First-principles data

## C2H5N4O3PZn [C2/c, no. 15]
r2SCAN+rVV10 results
conduction-band effective mass 20° off the bc-plane normal: 3.2 m₀
me* along b: 5.9 m₀
electron effective mass in a direction tilted 20 degrees from the c axis: 36 m₀